- BiGaTeO6 [P312], Pb on Bi's site, in the growth that favours it most: r2SCAN with HSE06 band edges formation energy with Fermi level in mid gap 0.04 eV
- trigonal CaCl2·6H2O [P321, #150]: r2SCAN+rVV10 rms displacement at 298 K (Cl, c) 0.152 Å, rms displacement at 298 K (Cl, perpendicular to c) 0.137 Å
- HfTiO4 [P-1], Al on Hf's site: r2SCAN with HSE06 band edges transition level above valence band (+3/+2) 0.07 eV
- monoclinic AgRuF7 [P21/c, #14], V_{Ru}⁰, ruthenium-rich environment: r2SCAN+rVV10 unrelaxed formation energy 15.35 eV
- rhombohedral Na4CdU3N8 [R-3m, #166], Na_{Cd}, μi fixed by the host's decomposition phases: r2SCAN with HSE06 band edges formation energy with Fermi level in mid gap -0.54 eV
- tetragonal FeCo3Al4 [P4/mmm, #123]: r2SCAN+SOC magnetic anisotropy constant -0.078 MJ/m³, magnetic anisotropy energy -0.011 meV per magnetic atom
- CoP2O7 [P21]: hybrid DFT (HSE06) sizes of the largest moments within atomic spheres (Co) 0.95 μB
- rhombohedral Co3Al3Si [R-3m, #166]: DFT (r2SCAN) lowest plasmon 18.77 eV